gas-phase reaction Hf(MeCp)2(CH3)2 + SiH3OH → Hf(OSiH3)(MeCp)2(CH3) + CH4, second reactant: a molecular model of a lone silanol, in its smallest model; surface modeled: silica
functional: transition-state theory with Eckart tunneling on r²SCAN-D4//ωB97X-D3(BJ)
remark: not checked against measurements
log10 k at 100 °C (high-pressure limit, k in cm³ molecule⁻¹ s⁻¹): -17.1
log10 k at 200 °C (high-pressure limit, k in cm³ molecule⁻¹ s⁻¹): -16.9
log10 k at 300 °C (high-pressure limit, k in cm³ molecule⁻¹ s⁻¹): -16.8
log10 k at 400 °C (high-pressure limit, k in cm³ molecule⁻¹ s⁻¹): -16.7

Si-F bond cleavage in Si(SiH3)3-F (cluster model of halogen-etched Si) by aqueous OH⁻, 1 further explicit water, etchant at 1 mol/L, associative path
functional: PBE0-D3(BJ)/SMD//B3LYP-D4
remark: this method missed its lab check; the change with temperature is unreliable; rough, as its top isn't a saddle; with so few waters the separated reactants lie too high, so the etchant seems too reactive
log₁₀(k_TST/s⁻¹) per bond (80 °C, [etchant] = 1 M): 6.8

the aqueous cleavage of the Si-N bond of Si(NH2)3-NHSiH3 (a cluster model of silicon nitride) by NH2O⁻, 3 further explicit waters, etchant at 1 mol/L, associative path
functional: ωB97M-V/C-PCM//B3LYP-D4
remark: this method missed its lab check; the change with temperature is unreliable; ωB97M-V's Si-N barriers are far below those from measured etch rates
log₁₀(k_TST/s⁻¹) per bond (80 °C, [etchant] = 1 M): 0.8

low-density non-crystalline InGaZnO4 (mass density 4.75 g/cm³), O atom (bonded to 2 In and 2 Zn; 2.77 Å from the defect) at an O vacancy holding two H (charge 0; as two H on metals; the missing O was bonded to 2 In, 1 Ga and 1 Zn; nearest metals Zn at 2.0 Å, Ga at 2.4 Å, In at 2.5 Å, In at 2.5 Å and Ga at 3.3 Å)
functional: HSE06 on r²SCAN geometries
remark: such values missed their lab check; a learned potential made the glass
C_Q(¹⁷O): -3.16 MHz

4H-SiC, N_C–V_C center, polytype 4H, total charge Q = -1, local symmetry Cs
functional: r²SCAN
⟨d(N–Si)⟩ over 3 Si neighbors of the defect N: 1.796 Å
net integrated spin magnetization: 0 μB

MoCl4 + NH3 + H2 thermal ALD of Mo on an Mo(110) substrate, reactants dosed in the order listed, doses: 10 Pa for 2 s then 100 Pa for 10 s then 100 Pa for 10 s, with 5 s purges
functional: a mean-field microkinetic model on rev-vdW-DF2 (worse than guessing on published processes)
remark: this model missed its lab check; by-products leave only because the model's crowding weakens their binding; self-limited growth, with solid Mo2N favoured
net Mo atom uptake per ALD cycle at 400 °C: 0.52 atoms/nm²

Hf0.5Zr0.5O2 (polar orthorhombic Pca2₁) doped with Y on 12.5% of the cation sublattice and charge-balanced by vacancies on 3.12% of O sites, fully relaxed, single Hf14Zr14Y4O62 SQS
functional: HSE
remark: not checked against measurements
a: 5.262 Å
lattice constant b: 5.084 Å
c-axis lattice parameter: 5.131 Å

BN* on Ru(0001)
functional: RPBE//rev-vdW-DF2
remark: the same calculation in rev-vdW-DF2 missed its lab check
E_f [BH3(g)/NH3(g)/H2(g) reference]: -0.52 eV

Cu at the coincidence interface of Ir(111) with Ti-terminated TiN(111), one solute atom per 1.02 nm², matched at 16:13 surface cells, rotated by 13.9°, TiN strained by 0.8% and 0.8%
functional: GGA-PBEsol
remark: not checked against measurements; an idealized interface, with no sites tried inside the TiN
minimum segregation energy over all sites, relative to a substitutional site in bulk Ir (negative if bound): -0.24 eV

bare Cu(111) surface, inhibitor layer of benzoic acid (bound by PhCOOH → C7H5O2* + ½ H2), cell footprint 1.48 nm²
functional: optB88-vdW//r²SCAN+rVV10
remark: r2SCAN+rVV10 missed its lab check on layers' densities and losses
ΔE_rxn per added molecule, 4 → 4.7 nm⁻²: -1.23 eV
ΔE_rxn per added molecule, 4.7 → 5.4 nm⁻²: -0.41 eV
ΔE_rxn per added molecule, 5.4 → 6.1 nm⁻²: 2.40 eV

[Mn(NH3)2(H2O)4]²⁺ complex in water, octahedral structure, 2S + 1 = 6
functional: ωB97M-V/SMD//B3LYP-D4 with no outer waters
Mn–NH3 Wiberg bond index: 0.20
smallest Mn–O(water) Wiberg bond index (WBI): 0.13
maximum Mn–OH₂ Wiberg bond index: 0.14

cluster of 3 Ag atoms on the bare InP(110) surface, non-reacted adsorption configuration
functional: rev-vdW-DF2
remark: the same calculation in r2SCAN+rVV10 missed its lab check
energy of the heaped or upright form less the flat-lying form: 1.17 eV

CaMgSi2O6 with an amorphous structure, reaction Ca-O + H2O → Ca-OH + H-O of one molecule with one Ca-O bond, at one 2.45 Å bond picked for a low transition state and for a low product, with the attacked Ca bonded to 5 O, and the leaving O to 1 Si, 1 Mg and 1 Ca at angles of 98° and 137° to the bond
functional: transition-state theory on r²SCAN+rVV10
remark: not checked against measurements; a learned potential made the glass; other bonds change too; the search is unsure in glasses with a metal; rough, as the saddle's unstable mode wasn't resolved; no tunnelling or back reaction
intrinsic rate constant at 400 °C with the molecule in place at the bond (log10 of the value in s⁻¹): 11.0
log10 of the rate in s⁻¹, normalized per bond, at the equilibrium gas loading for 1 bar and 400 °C: 8.0
intrinsic rate constant at 900 °C with the molecule in place at the bond (log10 of the value in s⁻¹): 11.8
log10 of the rate in s⁻¹, normalized per bond, at the equilibrium gas loading for 1 bar and 900 °C: 6.4

amorphous In-Ga-Zn oxide (In:Ga:Zn = 1:1:2), O atom (bonded to 1 In, 1 Ga and 2 Zn at 1.87 to 2.25 Å), defect-free, quenched sample 6
functional: r²SCAN
remark: such values missed their lab check; a learned potential made the glass
C_Q(¹⁷O): -2.82 MHz
electric-field-gradient (EFG) asymmetry η: 0.17

Pt2In3 in P-3m1, no. 164, relaxed using the r2SCAN functional
functional: r²SCAN + Boltzmann transport with a constant mean free path
remark: not checked against measurements
[ρ(B) − ρ(0)]/ρ(0) (orbital, B ⊥ J, mean of three axes, Bλ = 100 T nm): 0.98 %
[ρ(B) − ρ(0)]/ρ(0) (orbital, B ⊥ J, mean of three axes, Bλ = 1000 T nm): 29 %
orbital LMR at B × MFP = 100 T nm (mean of three axes): 0.47 %
orbital LMR at B × MFP = 1000 T nm (mean of three axes): 11 %

pair of neutral P and Tl atoms in vacuum, lowest-lying state found, classical elastic scattering, repulsive part of the interaction, Tl initially at rest, vs. P lab kinetic energy
functional: scalar-relativistic r²SCAN
remark: not checked against measurements
nuclear stopping cross-section εn at an incident energy of 115 eV: 111 eV Å²
nuclear stopping cross-section εn at an incident energy of 345 eV: 208 eV Å²
nuclear stopping cross-section εn at an incident energy of 1152 eV: 374 eV Å²
nuclear stopping cross-section εn at an incident energy of 3455 eV: 566 eV Å²